Relaxed structures from a DFT study of the reaction Cl* + H* → HCl(g) (recombinative desorption) at neighbouring atoms of two dimers in one row (Si-Cl and Ge-H) on otherwise H-covered Si0.75Ge0.25(001)-2×1, strained to the lattice of Si (−1.0%)

They can include metastable forms and reference structures, such as a clean host or a free molecule. Learned potentials proposed many of the starting structures, and made any amorphous part.

A slab (ClGe29H47Si83), relaxed in r2SCAN+rVV10 with the first 64 atoms held:
160
Lattice="15.3748 0 0 0 15.3748 0 0 0 25" pbc="T T F"
H 1.922 0.796 6.033
H 5.766 0.796 6.033
H 9.609 0.796 6.033
H 13.453 0.758 6
H 1.922 3.047 6.033
H 5.766 3.047 6.033
H 9.609 3.047 6.033
H 13.453 3.085 6
H 1.922 4.64 6.033
H 5.766 4.64 6.033
H 9.609 4.602 6
H 13.453 4.602 6
H 1.922 6.891 6.033
H 5.766 6.891 6.033
H 9.609 6.929 6
H 13.453 6.929 6
H 1.922 8.446 6
H 5.766 8.483 6.033
H 9.609 8.483 6.033
H 13.453 8.483 6.033
H 5.766 10.735 6.033
H 9.609 10.735 6.033
H 13.453 10.735 6.033
H 1.922 10.773 6
H 1.922 12.327 6.033
H 5.766 12.327 6.033
H 9.609 12.327 6.033
H 13.453 12.327 6.033
H 1.922 14.579 6.033
H 5.766 14.579 6.033
H 9.609 14.579 6.033
H 13.453 14.579 6.033
Si 1.922 1.922 7.009
Si 5.766 1.922 7.009
Si 9.609 1.922 7.009
Ge 13.453 1.922 7.009
Si 1.922 5.766 7.009
Si 5.766 5.766 7.009
Ge 9.609 5.766 7.009
Ge 13.453 5.766 7.009
Ge 1.922 9.609 7.009
Si 5.766 9.609 7.009
Si 9.609 9.609 7.009
Si 13.453 9.609 7.009
Si 1.922 13.453 7.009
Si 5.766 13.453 7.009
Si 9.609 13.453 7.009
Si 13.453 13.453 7.009
Si 0 1.922 8.391
Ge 3.844 1.922 8.391
Si 7.687 1.922 8.391
Si 11.531 1.922 8.391
Ge 0 5.766 8.391
Si 3.844 5.766 8.391
Si 7.687 5.766 8.391
Si 11.531 5.766 8.391
Si 0 9.609 8.391
Si 3.844 9.609 8.391
Si 7.687 9.609 8.391
Si 11.531 9.609 8.391
Ge 0 13.453 8.391
Ge 3.844 13.453 8.391
Si 7.687 13.453 8.391
Si 11.531 13.453 8.391
Si 7.633 3.847 9.74
Si 11.576 3.844 9.739
Si 7.681 11.53 9.742
Si 11.543 11.53 9.744
Si 7.659 0 9.76
Ge 11.563 -0.001 9.793
Si 15.348 0.026 9.777
Si 15.346 3.818 9.775
Si 3.856 3.868 9.768
Si 0.006 7.713 9.764
Si 3.864 7.689 9.751
Ge 7.655 7.686 9.796
Ge 11.549 7.688 9.779
Si 3.854 11.509 9.762
Si 15.37 11.506 9.764
Ge 3.873 15.372 9.842
Si 1.884 0.007 11.106
Si 1.914 3.844 11.063
Ge 9.603 3.847 11.061
Si 1.934 7.691 11.062
Si 9.613 7.693 11.126
Si 1.926 11.522 11.066
Si 9.61 11.528 11.052
Si 9.578 15.372 11.084
Si 13.486 0.01 11.239
Si 5.752 3.845 11.176
Si 13.448 3.807 11.195
Si 5.724 7.686 11.209
Ge 13.497 7.712 11.248
Ge 13.456 11.535 11.217
Ge 5.772 11.554 11.21
Si 5.809 15.355 11.245
Si 1.909 1.938 12.4
Si 9.606 1.905 12.412
Si 1.907 5.765 12.385
Si 9.631 5.778 12.434
Si 1.923 9.605 12.396
Si 9.631 9.626 12.411
Si 1.92 13.444 12.395
Si 9.592 13.444 12.38
Ge 5.737 1.934 12.637
Si 13.422 1.92 12.626
Ge 5.725 5.756 12.634
Si 13.494 13.479 12.632
Ge 13.466 5.719 12.666
Ge 5.761 9.587 12.672
Si 13.466 9.63 12.688
Si 5.782 13.471 12.668
Ge 0.071 1.938 13.927
Si 11.418 1.916 13.89
Si 3.694 1.952 13.904
Si 11.425 5.741 13.929
Si 0.137 5.764 13.919
Si 3.687 5.762 13.906
Si 0.12 9.612 13.903
Si 3.705 9.581 13.919
Si 7.826 9.614 13.91
Si 11.443 9.631 13.909
Si 0.117 13.44 13.899
Si 3.74 13.458 13.876
Si 7.81 13.455 13.9
Ge 11.449 13.463 13.894
Ge 7.794 1.909 13.958
Ge 7.791 5.781 13.952
Si 10.821 0.021 15.144
Si 3.122 3.855 15.146
Si 0.706 7.693 15.131
Si 3.109 7.673 15.143
Si 0.692 11.529 15.135
Si 0.687 15.347 15.143
Ge 3.127 0.003 15.156
Si 10.884 3.823 15.155
Si 0.725 3.873 15.173
Si 8.415 7.731 15.152
Ge 10.857 7.695 15.181
Ge 3.135 11.534 15.16
Ge 8.416 11.537 15.183
Si 10.857 11.525 15.155
Si 8.422 15.331 15.163
Ge 8.451 3.844 15.261
H 11.384 0.018 16.526
H 11.486 3.801 16.52
H 3.698 3.855 16.523
H 0.149 7.692 16.516
H 3.657 7.664 16.53
H 0.137 11.527 16.521
H 11.416 11.537 16.538
H 0.14 15.333 16.531
H 0.176 3.887 16.561
H 11.401 7.711 16.616
H 7.844 11.542 16.605
H 3.7 11.553 16.587
H 7.884 15.302 16.555
H 3.699 15.37 16.58
H 7.901 3.846 16.693
Cl 7.631 7.77 17.08

A slab (Ge29H46Si83), relaxed in r2SCAN+rVV10 with the first 64 atoms held:
158
Lattice="15.3748 0 0 0 15.3748 0 0 0 25" pbc="T T F"
H 1.922 0.796 6.033
H 5.766 0.796 6.033
H 9.609 0.796 6.033
H 13.453 0.758 6
H 1.922 3.047 6.033
H 5.766 3.047 6.033
H 9.609 3.047 6.033
H 13.453 3.085 6
H 1.922 4.64 6.033
H 5.766 4.64 6.033
H 9.609 4.602 6
H 13.453 4.602 6
H 1.922 6.891 6.033
H 5.766 6.891 6.033
H 9.609 6.929 6
H 13.453 6.929 6
H 1.922 8.446 6
H 5.766 8.483 6.033
H 9.609 8.483 6.033
H 13.453 8.483 6.033
H 5.766 10.735 6.033
H 9.609 10.735 6.033
H 13.453 10.735 6.033
H 1.922 10.773 6
H 1.922 12.327 6.033
H 5.766 12.327 6.033
H 9.609 12.327 6.033
H 13.453 12.327 6.033
H 1.922 14.579 6.033
H 5.766 14.579 6.033
H 9.609 14.579 6.033
H 13.453 14.579 6.033
Si 1.922 1.922 7.009
Si 5.766 1.922 7.009
Si 9.609 1.922 7.009
Ge 13.453 1.922 7.009
Si 1.922 5.766 7.009
Si 5.766 5.766 7.009
Ge 9.609 5.766 7.009
Ge 13.453 5.766 7.009
Ge 1.922 9.609 7.009
Si 5.766 9.609 7.009
Si 9.609 9.609 7.009
Si 13.453 9.609 7.009
Si 1.922 13.453 7.009
Si 5.766 13.453 7.009
Si 9.609 13.453 7.009
Si 13.453 13.453 7.009
Si 0 1.922 8.391
Ge 3.844 1.922 8.391
Si 7.687 1.922 8.391
Si 11.531 1.922 8.391
Ge 0 5.766 8.391
Si 3.844 5.766 8.391
Si 7.687 5.766 8.391
Si 11.531 5.766 8.391
Si 0 9.609 8.391
Si 3.844 9.609 8.391
Si 7.687 9.609 8.391
Si 11.531 9.609 8.391
Ge 0 13.453 8.391
Ge 3.844 13.453 8.391
Si 7.687 13.453 8.391
Si 11.531 13.453 8.391
Si 7.63 3.846 9.735
Si 11.581 3.845 9.736
Si 7.676 11.527 9.746
Si 7.66 0 9.761
Ge 11.564 0 9.793
Si 15.349 0.025 9.777
Si 15.348 3.817 9.771
Si 3.851 3.866 9.762
Si 0.007 7.714 9.763
Si 3.867 7.692 9.751
Ge 7.659 7.687 9.797
Ge 11.553 7.691 9.779
Si 3.851 11.51 9.76
Si 11.531 11.523 9.756
Si 15.367 11.507 9.763
Ge 3.88 15.371 9.845
Si 1.886 0.005 11.104
Si 1.914 3.842 11.062
Ge 9.602 3.829 11.052
Si 1.935 7.694 11.061
Si 9.618 7.706 11.131
Si 1.923 11.527 11.063
Si 9.592 11.522 11.077
Si 9.579 15.356 11.082
Si 13.487 0.005 11.238
Si 5.746 3.834 11.164
Si 13.454 3.802 11.19
Si 5.73 7.703 11.208
Ge 13.501 7.721 11.248
Ge 13.457 11.542 11.216
Ge 5.763 11.571 11.209
Si 5.815 15.345 11.253
Si 1.91 1.936 12.399
Si 9.607 1.893 12.408
Si 1.908 5.766 12.38
Si 9.653 5.775 12.411
Si 1.923 9.61 12.393
Si 1.925 13.445 12.397
Si 9.578 13.44 12.395
Si 9.632 9.609 12.47
Ge 5.739 1.933 12.636
Si 13.425 1.916 12.623
Ge 13.485 5.718 12.649
Ge 5.698 5.755 12.599
Si 13.485 13.48 12.639
Ge 5.763 9.606 12.672
Si 13.472 9.642 12.689
Si 5.816 13.472 12.691
Ge 0.073 1.936 13.926
Si 3.696 1.949 13.902
Si 11.421 1.903 13.884
Ge 7.757 5.744 13.916
Si 11.451 5.729 13.909
Si 0.143 5.764 13.918
Si 3.683 5.761 13.903
Si 0.123 9.62 13.903
Si 3.705 9.592 13.913
Si 11.47 9.698 13.934
Si 0.116 13.441 13.895
Si 7.834 13.373 13.942
Ge 11.438 13.443 13.897
Si 3.753 13.458 13.869
Ge 7.796 1.895 13.957
Si 7.772 9.817 13.991
Si 8.534 7.799 14.712
Si 10.814 0.009 15.137
Si 10.907 3.82 15.142
Si 3.124 3.852 15.143
Si 0.709 7.697 15.126
Si 3.113 7.68 15.131
Ge 10.922 7.71 15.129
Si 0.694 11.535 15.136
Si 0.69 15.344 15.141
Si 8.413 15.304 15.149
Ge 8.479 3.836 15.25
Si 0.727 3.871 15.171
Ge 3.137 11.542 15.161
Si 10.772 11.548 15.193
Ge 3.13 15.373 15.152
Ge 8.29 11.596 15.56
H 11.38 0.021 16.518
H 11.498 3.811 16.513
H 3.701 3.859 16.519
H 0.159 7.692 16.514
H 3.662 7.665 16.52
H 0.137 11.53 16.52
H 11.484 11.562 16.508
H 0.144 15.333 16.529
H 7.891 15.31 16.548
H 0.18 3.89 16.56
H 11.251 7.68 16.626
H 3.706 11.552 16.586
H 3.701 15.372 16.577
H 7.913 3.898 16.675

A slab (Ge29H46Si83), relaxed in r2SCAN+rVV10 with the first 64 atoms held:
158
Lattice="15.3748 0 0 0 15.3748 0 0 0 25" pbc="T T F"
H 1.922 0.796 6.033
H 5.766 0.796 6.033
H 9.609 0.796 6.033
H 13.453 0.758 6
H 1.922 3.047 6.033
H 5.766 3.047 6.033
H 9.609 3.047 6.033
H 13.453 3.085 6
H 1.922 4.64 6.033
H 5.766 4.64 6.033
H 9.609 4.602 6
H 13.453 4.602 6
H 1.922 6.891 6.033
H 5.766 6.891 6.033
H 9.609 6.929 6
H 13.453 6.929 6
H 1.922 8.446 6
H 5.766 8.483 6.033
H 9.609 8.483 6.033
H 13.453 8.483 6.033
H 5.766 10.735 6.033
H 9.609 10.735 6.033
H 13.453 10.735 6.033
H 1.922 10.773 6
H 1.922 12.327 6.033
H 5.766 12.327 6.033
H 9.609 12.327 6.033
H 13.453 12.327 6.033
H 1.922 14.579 6.033
H 5.766 14.579 6.033
H 9.609 14.579 6.033
H 13.453 14.579 6.033
Si 1.922 1.922 7.009
Si 5.766 1.922 7.009
Si 9.609 1.922 7.009
Ge 13.453 1.922 7.009
Si 1.922 5.766 7.009
Si 5.766 5.766 7.009
Ge 9.609 5.766 7.009
Ge 13.453 5.766 7.009
Ge 1.922 9.609 7.009
Si 5.766 9.609 7.009
Si 9.609 9.609 7.009
Si 13.453 9.609 7.009
Si 1.922 13.453 7.009
Si 5.766 13.453 7.009
Si 9.609 13.453 7.009
Si 13.453 13.453 7.009
Si 0 1.922 8.391
Ge 3.844 1.922 8.391
Si 7.687 1.922 8.391
Si 11.531 1.922 8.391
Ge 0 5.766 8.391
Si 3.844 5.766 8.391
Si 7.687 5.766 8.391
Si 11.531 5.766 8.391
Si 0 9.609 8.391
Si 3.844 9.609 8.391
Si 7.687 9.609 8.391
Si 11.531 9.609 8.391
Ge 0 13.453 8.391
Ge 3.844 13.453 8.391
Si 7.687 13.453 8.391
Si 11.531 13.453 8.391
Si 7.633 3.846 9.741
Si 11.578 3.843 9.739
Si 3.858 7.687 9.748
Si 7.687 11.528 9.743
Si 11.551 11.528 9.742
Si 7.657 0.001 9.754
Ge 11.574 -0.001 9.786
Si 15.352 0.027 9.773
Si 15.345 3.818 9.776
Si 3.861 3.868 9.772
Si 0 7.711 9.763
Ge 7.647 7.689 9.802
Ge 11.529 7.699 9.799
Si 0 11.505 9.762
Si 3.86 11.504 9.764
Ge 3.868 15.373 9.835
Si 1.885 0.006 11.106
Si 9.585 0.023 11.065
Si 1.915 3.844 11.061
Ge 9.604 3.862 11.058
Si 1.928 7.685 11.06
Si 1.93 11.518 11.065
Si 9.619 11.528 11.052
Si 13.495 0.014 11.233
Si 5.757 3.849 11.184
Si 13.447 3.811 11.196
Si 5.711 7.665 11.208
Si 9.583 7.714 11.167
Ge 13.494 7.702 11.247
Ge 5.782 11.531 11.214
Ge 13.463 11.525 11.216
Si 5.801 15.36 11.229
Si 9.627 13.46 12.343
Si 1.91 1.937 12.399
Si 9.608 1.916 12.406
Si 1.904 5.762 12.387
Si 9.614 5.78 12.445
Si 1.924 9.599 12.393
Si 1.926 13.441 12.391
Si 9.639 9.675 12.483
Ge 5.739 1.927 12.634
Si 13.424 1.921 12.624
Si 5.761 13.47 12.633
Si 13.517 13.479 12.614
Ge 13.449 5.718 12.677
Ge 5.752 5.75 12.656
Ge 5.761 9.558 12.678
Si 13.476 9.616 12.686
Si 7.796 13.473 13.826
Ge 0.072 1.937 13.926
Si 11.419 1.924 13.885
Si 3.696 1.951 13.901
Si 0.13 5.76 13.917
Si 3.692 5.758 13.898
Si 11.405 5.758 13.938
Si 0.125 9.605 13.903
Si 3.703 9.566 13.917
Si 11.482 9.578 13.939
Si 0.126 13.438 13.897
Si 3.742 13.456 13.875
Ge 11.477 13.477 13.869
Ge 7.796 1.89 13.954
Ge 7.813 5.84 13.989
Si 7.773 9.363 14
Ge 8.509 11.438 14.785
Si 10.838 0.018 15.133
Si 10.868 3.827 15.149
Si 3.123 3.855 15.142
Si 0.703 7.685 15.133
Si 3.105 7.661 15.142
Si 0.698 11.524 15.13
Si 10.92 11.517 15.102
Si 0.69 15.346 15.14
Si 8.443 15.303 15.15
Ge 3.13 0.003 15.153
Ge 8.431 3.843 15.242
Si 0.726 3.872 15.172
Ge 10.773 7.681 15.221
Ge 3.142 11.526 15.153
Si 8.297 7.654 15.504
H 11.395 0.002 16.517
H 11.473 3.793 16.513
H 3.698 3.853 16.519
H 0.145 7.69 16.518
H 3.655 7.656 16.529
H 0.148 11.527 16.517
H 11.28 11.585 16.547
H 7.89 15.241 16.533
H 0.144 15.326 16.529
H 0.179 3.882 16.561
H 11.486 7.691 16.585
H 3.704 11.549 16.581
H 3.702 15.366 16.577
H 7.905 3.811 16.685

A slab (Ge29H46Si83), relaxed in r2SCAN+rVV10 with the first 64 atoms held:
158
Lattice="15.3748 0 0 0 15.3748 0 0 0 25" pbc="T T F"
H 1.922 0.796 6.033
H 5.766 0.796 6.033
H 9.609 0.796 6.033
H 13.453 0.758 6
H 1.922 3.047 6.033
H 5.766 3.047 6.033
H 9.609 3.047 6.033
H 13.453 3.085 6
H 1.922 4.64 6.033
H 5.766 4.64 6.033
H 9.609 4.602 6
H 13.453 4.602 6
H 1.922 6.891 6.033
H 5.766 6.891 6.033
H 9.609 6.929 6
H 13.453 6.929 6
H 1.922 8.446 6
H 5.766 8.483 6.033
H 9.609 8.483 6.033
H 13.453 8.483 6.033
H 5.766 10.735 6.033
H 9.609 10.735 6.033
H 13.453 10.735 6.033
H 1.922 10.773 6
H 1.922 12.327 6.033
H 5.766 12.327 6.033
H 9.609 12.327 6.033
H 13.453 12.327 6.033
H 1.922 14.579 6.033
H 5.766 14.579 6.033
H 9.609 14.579 6.033
H 13.453 14.579 6.033
Si 1.922 1.922 7.009
Si 5.766 1.922 7.009
Si 9.609 1.922 7.009
Ge 13.453 1.922 7.009
Si 1.922 5.766 7.009
Si 5.766 5.766 7.009
Ge 9.609 5.766 7.009
Ge 13.453 5.766 7.009
Ge 1.922 9.609 7.009
Si 5.766 9.609 7.009
Si 9.609 9.609 7.009
Si 13.453 9.609 7.009
Si 1.922 13.453 7.009
Si 5.766 13.453 7.009
Si 9.609 13.453 7.009
Si 13.453 13.453 7.009
Si 0 1.922 8.391
Ge 3.844 1.922 8.391
Si 7.687 1.922 8.391
Si 11.531 1.922 8.391
Ge 0 5.766 8.391
Si 3.844 5.766 8.391
Si 7.687 5.766 8.391
Si 11.531 5.766 8.391
Si 0 9.609 8.391
Si 3.844 9.609 8.391
Si 7.687 9.609 8.391
Si 11.531 9.609 8.391
Ge 0 13.453 8.391
Ge 3.844 13.453 8.391
Si 7.687 13.453 8.391
Si 11.531 13.453 8.391
Si 7.634 3.847 9.739
Si 11.58 3.843 9.737
Si 7.683 11.529 9.744
Si 11.541 11.529 9.747
Si 7.659 0 9.759
Ge 11.566 -0.001 9.791
Si 15.35 0.026 9.776
Si 15.347 3.817 9.774
Si 3.857 3.867 9.768
Si 0.004 7.713 9.763
Si 3.864 7.689 9.751
Ge 7.656 7.687 9.798
Ge 11.542 7.69 9.785
Si 3.856 11.508 9.763
Si 15.371 11.506 9.763
Ge 3.873 15.372 9.841
Si 1.884 0.007 11.106
Si 1.915 3.844 11.062
Ge 9.606 3.847 11.056
Si 1.932 7.69 11.061
Si 9.605 7.7 11.142
Si 1.926 11.522 11.065
Si 9.608 11.526 11.061
Si 9.58 15.373 11.08
Si 13.489 0.011 11.236
Si 5.753 3.844 11.175
Si 13.45 3.806 11.192
Si 5.724 7.685 11.209
Ge 13.495 7.711 11.247
Ge 13.458 11.535 11.216
Ge 5.774 11.552 11.212
Si 5.808 15.356 11.242
Si 1.909 1.937 12.4
Si 9.608 1.905 12.406
Si 1.905 5.765 12.384
Si 9.631 5.775 12.434
Si 1.922 9.605 12.394
Si 9.632 9.635 12.44
Si 1.922 13.444 12.394
Si 9.6 13.444 12.38
Ge 5.738 1.933 12.635
Si 13.424 1.92 12.624
Ge 5.723 5.755 12.632
Si 13.499 13.481 12.627
Ge 13.466 5.717 12.663
Ge 5.76 9.584 12.675
Si 13.469 9.629 12.686
Si 5.781 13.472 12.663
Ge 0.072 1.937 13.927
Si 11.419 1.916 13.885
Si 3.695 1.951 13.902
Si 11.427 5.737 13.925
Si 0.135 5.762 13.918
Si 3.685 5.761 13.903
Si 0.12 9.612 13.903
Si 3.703 9.58 13.916
Si 7.806 9.598 13.942
Si 11.457 9.634 13.919
Si 0.119 13.441 13.898
Si 3.742 13.458 13.874
Si 7.806 13.46 13.89
Ge 11.458 13.468 13.89
Ge 7.796 1.904 13.951
Ge 7.787 5.774 13.953
Si 10.822 0.022 15.14
Si 3.122 3.854 15.144
Si 0.703 7.692 15.13
Si 3.106 7.672 15.138
Si 8.426 7.715 15.145
Si 0.692 11.529 15.134
Si 0.688 15.347 15.142
Ge 3.128 0.002 15.155
Si 10.884 3.82 15.151
Si 0.725 3.872 15.173
Ge 10.866 7.692 15.178
Ge 3.135 11.534 15.158
Ge 8.42 11.544 15.172
Si 10.873 11.533 15.154
Si 8.424 15.331 15.156
Ge 8.451 3.835 15.254
H 11.385 0.022 16.523
H 11.484 3.797 16.517
H 3.698 3.856 16.521
H 0.148 7.691 16.516
H 3.655 7.663 16.526
H 0.138 11.529 16.52
H 11.439 11.555 16.534
H 0.142 15.331 16.531
H 7.883 15.306 16.547
H 0.178 3.886 16.562
H 11.434 7.696 16.604
H 3.701 11.552 16.585
H 3.7 15.37 16.579
H 7.904 3.834 16.688
